Simulation summary

- KPt6TlB2 (P6/mmm, #191), (0001) surface: r2SCAN+rVV10 E_surf 1.28 J/m^2
- CuSbAs2 (I-42d, #122), (211) surface: r2SCAN+rVV10 E_surf 0.66 J/m^2
- W3NiB3 (Cmcm, #63), (113) surface, spin polarization neglected: r²SCAN E_surf 2.99 J/m^2
- Cs2TaNiS4 (C2/c), (20-3) surface: r2SCAN+rVV10 E_surf 0.29 J/m^2
- MgNi2Si2 (Cmcm, #63), (112) surface, spin polarization neglected: r²SCAN E_surf 1.26 J/m^2
- Sc4Co3Ru (Im-3m, #229), (310) surface: r²SCAN E_surf 2.10 J/m^2
- Ba2MnTe3 (Pnma), (100) surface: r²SCAN E_surf 0.45 J/m^2
- Mo3Zn3N (Fd-3m, #227), (331) surface: r²SCAN E_surf 2.26 J/m^2
- Nd3Ni2Ga3 (Cmcm), (010) surface, no spin: r²SCAN E_surf 0.83 J/m^2
- D03 triiron silicide, (111) surface: r²SCAN E_surf 2.38 J/m^2
- PrAsTe (Pnma, #62), (210) surface: r2SCAN+rVV10 E_surf 0.88 J/m^2
- pseudobrookite Sc2TiO5, (100) surface: r²SCAN E_surf 0.96 J/m^2